First-principles data

Crystal; Space group; Case; Method; Remark; Result
ZnO; P63mc; F on O's site at the I1 stacking fault on (0001), charge +1; PBEsol on r2SCAN geometries; not checked against measurements; "dopant segregation energy at the site closest to the fault plane, taken from the side of the polar fault with the lower dopant energy, negative values meaning segregation is favored 0.067 eV; dopant segregation energy at the most favorable site near the fault, taken from the side of the polar fault with the lower dopant energy, negative values meaning segregation is favored 0.002 eV"
Au; Fm3̄m, cubic; B in an interstitial site at the intrinsic (111) stacking fault; PBEsol on rescaled r2SCAN geometries (VASP); not checked against measurements; segregation energy at the lowest-energy site in the fault (negative = bound) -0.367 eV
Si-terminated IrSi(011) slab with one As atom substituted for Si in its uppermost atomic plane; -; indexed with b < a < c; BEEF-vdW on rescaled rev-vdW-DF2 geometries; "the same calculation in rev-vdW-DF2 missed its lab check on pure metals; reference state: a whole plane shifted sideways, so it may depend on the slab's size"; seg. energy (ref. like site at depth 4.5 Å, negative favors this site) -1.04 eV
Ga_Rh substitutional defect 0.8 Å beneath the Si-terminated MnP-type RhSi(011) surface; -; indexed with b < a < c; r2SCAN+rVV10 on rescaled rev-vdW-DF2 geometries; "the same calculation in rev-vdW-DF2 missed its lab check on pure metals; reference state: a whole plane shifted sideways, so it may depend on the slab's size"; seg. energy (ref. like site at depth 3.3 Å, negative favors this site) -0.56 eV